Calculated properties

We ran HSE12s on an isolated sheet of SnPdS₄ (space group P2/m) (number of layers: 1) and found that its calculated direct band gap is 1.863 eV.
We ran HSE on a niobium-on-tin substitution (Nb(Sn)) in SnCu₂MgTe₄ (space group I-42m) (1/4 substitution) and found that its calculated largest eigenvalue gap in the neighborhood of the Fermi level is 0.797 eV, its calculated energy gap between occupied and unoccupied states is 0.797 eV, its total spin magnetic moment of the cell is 1 μB and its largest atomic spin magnetic moment is 0.850 μB.
When a neutral arsenic-on-gallium antisite (As(Ga)) (site 1 of 8) in ordered GaP₀.₂₅As₀.₇₅ (space group Cm) (32-site supercell) is calculated with GGA-PBEsol, the calculated energy gap between occupied and unoccupied states is 0.000 eV.
We ran HISS on a neutral silver-on-tantalum antisite (Ag(Ta)) in AgCo₄Ta (space group F-43m) (24-site supercell) and found that its DOS within ~0.4 eV of E_F is 0.298 states/eV per atom, its spin polarisation of the electronic states near the Fermi level is 2.00 %, its total spin magnetic moment of the cell is 28.49 μB and its largest atomic spin magnetic moment is 2.116 μB.
We ran HSE on the (110) surface of Al₄MoTi (space group Imma) (8.2 Å slab) and found that its work function is 4.3 eV.
We ran SG4 on the (100) surface of LaCuNiGe2 (space group I-4m2) (4.2 Å film) (remark: doubtful) and found that its DOS within ~0.2 eV of E_F is 0.766 states/eV per atom.
When Ca substituting for Sn in Au5Sn (space group R32) (1 in 4) is calculated with HSE, the DOS within ~0.4 eV of E_F is 0.239 states/eV per atom.
When the (110) surface of HgTlLiTe₂ (space group C2/m) (8.6 Å slab) is calculated with HISS, the E_vac − E_VBM is 5.4 eV.